Pt3Sn [P63/mmc], (0001) surface, 4.6 Å film / HSE06 hybrid DFT / near-Fermi-level density of states (DOS, window half-width ≈ 0.2 eV) 0.871 states/eV per atom
Hf2TiRh3 [P4/mmm], (110) surface, 8.7 Å film / r²SCAN+SOC / near-Fermi-level density of states (DOS, window half-width ≈ 0.2 eV) 0.645 states/eV per atom
BaSr4Zn [P4/mmm] / DFT-LDA / near-Fermi-level density of states (DOS, window half-width ≈ 0.2 eV) 1.032 states/eV per atom / C11 46.78 GPa / C12 6.99 GPa / C13 18.84 GPa / C33 28.32 GPa / C44 16.27 GPa
Y3Ni2Si2 [Immm], (010) slab, 6.1-Å-thick slab / r2SCAN meta-GGA / near-Fermi-level density of states (DOS, window half-width ≈ 0.2 eV) 1.028 states/eV per atom
CaRuO3 [Pnma], (001) slab, 7.9-Å-thick slab / r²SCAN+rVV10 / near-Fermi-level density of states (DOS, window half-width ≈ 0.2 eV) 0.176 states/eV per atom / spin polarisation in the vicinity of the Fermi level -98.81 %
Ti3MoGa2 [P4/mmm], (110) slab, 6.8-Å-thick slab / r2SCAN meta-GGA / near-Fermi-level density of states (DOS, window half-width ≈ 0.2 eV) 1.057 states/eV per atom
Y3CuAl3Si2 [P-62m], (10-10) slab, 11.9-Å-thick slab / HISS (remark: doubtful) / near-Fermi-level density of states (DOS, window half-width ≈ 0.2 eV) 0.384 states/eV per atom
Ti4MoBi [C2/m], (010) slab, 3.4-Å-thick slab / HSE06 hybrid DFT / near-Fermi-level density of states (DOS, window half-width ≈ 0.2 eV) 1.069 states/eV per atom
RhAu8 [I4/mmm] / HSE06 hybrid DFT / near-Fermi-level density of states (DOS, window half-width ≈ 0.2 eV) 0.337 states/eV per atom
Sr3PdP4 [Immm], (010) slab, 13.6-Å-thick slab / HSE06 hybrid DFT / near-Fermi-level density of states (DOS, window half-width ≈ 0.2 eV) 0.264 states/eV per atom
SrPt2SnAs [P21/m] / WC+SOC / near-Fermi-level density of states (DOS, window half-width ≈ 0.2 eV) 0.467 states/eV per atom
La2AsSe [I4_1/amd], (001) slab, 12.1-Å-thick slab / rev-vdW-DF2 / near-Fermi-level density of states (DOS, window half-width ≈ 0.2 eV) 0.356 states/eV per atom
CrMn2Si [P4/mmm], (110) slab, 3.9-Å-thick slab / GGA-PBEsol (remark: doubtful: the average over energy may be far from the value at the Fermi level itself, and can even change the other way) / near-Fermi-level density of states (DOS, window half-width ≈ 0.2 eV) 0.736 states/eV per atom
RhSn4 [Ccce] / r²SCAN-L / near-Fermi-level density of states (DOS, window half-width ≈ 0.2 eV) 0.361 states/eV per atom
Be2Hf [P6/mmm], (11-20) slab, 3.8-Å-thick slab / HSE06 hybrid DFT / near-Fermi-level density of states (DOS, window half-width ≈ 0.2 eV) 0.723 states/eV per atom
Fe4Al3, film, in (001) orientation,, ~10 Å thick ({100} of the parent cubic lattice), outermost Al replaced by Ga / HISS / near-Fermi-level density of states (DOS, window half-width ≈ 0.2 eV) 0.244 states/eV per atom / spin polarisation in the vicinity of the Fermi level -28.75 % / largest atomic spin magnetic moment 2.934 Bohr magnetons
V9W [P2_1/m], (010) slab, 6.3-Å-thick slab / SOGGA / near-Fermi-level density of states (DOS, window half-width ≈ 0.2 eV) 1.533 states/eV per atom
In5P4As [R-3m], (11-20) slab, 7.7-Å-thick slab / r2SCAN meta-GGA (remark: doubtful) / near-Fermi-level density of states (DOS, window half-width ≈ 0.2 eV) 0.292 states/eV per atom
Ba8Au2P [C2/m], (100) surface, 13.2 Å film / GGA-PBEsol / near-Fermi-level density of states (DOS, window half-width ≈ 0.2 eV) 0.938 states/eV per atom
Ru5Pt4 [I4/mmm] / GGA-PBEsol / near-Fermi-level density of states (DOS, window half-width ≈ 0.2 eV) 0.875 states/eV per atom
TiW2Mn [P4/nmm], (100) surface, 8.6 Å film / vdW-DF-C09 (remark: doubtful) / near-Fermi-level density of states (DOS, window half-width ≈ 0.2 eV) 0.918 states/eV per atom
ZrTa3Ga2 [Fmm2], (110) surface, 6.7 Å film / HISS / near-Fermi-level density of states (DOS, window half-width ≈ 0.2 eV) 0.527 states/eV per atom
MnPd4Al5 [P4/mmm], (110) surface, 8.5 Å film / HSE06 hybrid DFT / near-Fermi-level density of states (DOS, window half-width ≈ 0.2 eV) 0.304 states/eV per atom / spin polarisation in the vicinity of the Fermi level -16.68 % / largest atomic spin magnetic moment 3.954 Bohr magnetons
Co5GaAl4 [P4/mmm], (110) slab, 8.0-Å-thick slab / GGA-PBEsol / near-Fermi-level density of states (DOS, window half-width ≈ 0.2 eV) 0.747 states/eV per atom